ZrW2 in Fd-3m, V substituting for W, 1 in 16; DFT-PBE; ΔE_sub: 0.09 eV
Pb3ZrTi2O9 in P4mm, Bi substituting for Pb (site 3 of 3), 1 in 6; DFT-PBE; ΔE_sub: 1.39 eV
ordered Ge₀.₂₅Si₀.₇₅ in R-3, substitutional In impurity at the Ge site, 1-in-8 replacement; DFT-PBE; ΔE_sub: 0.44 eV
TiSiC₂ in P3m1, substitutional B impurity at the Si site (site 2 of 3), 1-in-9 replacement; LAK (remark: doubtful: it includes the strain energy of another functional's geometry); ΔE_sub: 3.27 eV
BaSrBi6 in P4/mmm, Lu substituting for Ba, 1 in 4; PET-MAD-S 1.6 (machine-learned potential); ΔE_sub: 1.16 eV
cadmium(II) sulfide (CdS) in I-4m2, substitutional As impurity at the S site, -0.5% biaxial strain in the (001) plane, 1/16 doping; revTPSS (remark: doubtful: it includes the strain energy of another functional's geometry); ΔE_sub: 2.38 eV
RuCo₃GeSi₃ in R3, substitutional Pd impurity at the Ru site, 1-in-4 replacement; SevenNet-l3i5 (machine-learned potential); ΔE_sub: 0.30 eV
ordered Sn₀.₂₅Ge₀.₇₅ in P6₃mc, substitutional P impurity at the Ge site (next to 3 Ge and 1 Sn), 1-in-24 replacement; PET-OMat-S (machine-learned potential); ΔE_sub: 0.32 eV